First-principles data

van der Waals stack of 7 MoS2 sheets in the order AbA, BcB, CaC, AbA, BcB, CaC, AbA, anion positions in capital letters, lowest atomic plane first
functional: r2SCAN+rVV10
lattice constant (fixed at the lone layer's): 3.171 Å
electrostatic potential step (vacuum above minus below): -336.8 mV
out-of-plane 2D polarization (positive upward): -2.982 pC/m

antiparallel bilayer of SnS2 on GaSe sliding from AbbA BaC to AbbA CbA stacking, stacking listed bottom to top, anions in uppercase, layers strained to a common in-plane lattice constant
functional: r2SCAN+rVV10
remark: not checked against measurements
lattice constant: 3.704 Å
biaxial strain of the GaSe layer: -1.26 %
biaxial strain of the SnS2 layer: 1.33 %
change in the electrostatic potential step (vacuum above minus below): 10.3 mV
switchable 2D polarization (half the magnitude of the change in the vertical dipole per area): 0.045 pC/m
interlayer binding energy (in AbbA BaC stacking): 15.28 meV/Å²

AP-stacked bilayer HfS2 along the sliding path from AbC AcB to AbC BaC, under 8 GPa of vertical compressive stress, atomic planes lettered upward, capitals mark anions
functional: LDA
remark: not checked against measurements
lattice constant (fixed at the lone layer's): 3.564 Å
change in the electrostatic potential step (vacuum above minus below): -51.0 mV
switchable 2D polarization (half the magnitude of the change in the vertical dipole per area): 0.226 pC/m
sliding barrier: 50.96 meV per unit cell
sliding barrier per area: 4.631 meV/Å²
peak interlayer shear stress: 1127 MPa

4-layer stack of BN in Ab Bc Ab Ba stacking, anion positions in capital letters, lowest atomic plane first
functional: LDA
remark: not checked against measurements
lattice constant (fixed at the lone layer's): 2.489 Å
electrostatic potential step (vacuum above minus below): -0.1 mV
out-of-plane 2D polarization (positive upward): -0.001 pC/m

a stack of MoSe2, WSe2 and MoSe2 (bottom to top) in AbA CaC AcA stacking, sites lettered from the bottom, anions in capitals, strained to a common lattice
functional: LDA
remark: not checked against measurements
lattice constant: 3.247 Å
electrostatic potential step (vacuum above minus below): 66.9 mV
out-of-plane 2D polarization (positive upward): 0.592 pC/m

3-layer WS2 slab with the stacking sequence AbA BcB CbC, anion positions in capital letters, lowest atomic plane first
functional: r2SCAN+rVV10
lattice constant (fixed at the lone layer's): 3.173 Å

bilayer of WSSe (S-W-Se from the bottom) on MoSSe (Se-Mo-S from the bottom) sliding from AbA BaB to AbA CbC stacking, stacking listed bottom to top, anions in uppercase, layers strained to a common in-plane lattice constant
functional: r2SCAN+rVV10
remark: not checked against measurements
lattice constant: 3.236 Å
biaxial strain of the MoSSe (Se-Mo-S from the bottom) layer: 0.02 %
magnitude of the electrostatic potential step across a lone MoSSe layer on this lattice: 0.741 V
biaxial strain of the WSSe (S-W-Se from the bottom) layer: -0.02 %
magnitude of the electrostatic potential step across a lone WSSe layer on this lattice: 0.716 V
change in the electrostatic potential step (vacuum above minus below): 2.3 mV

3-layer stack of α-In2Se3 (fourfold side down) in AbBcA BaAcB AbBcA stacking, anion positions in capital letters, lowest atomic plane first
functional: optB86b-vdW
remark: not checked against measurements
lattice constant (fixed at the lone layer's): 4.047 Å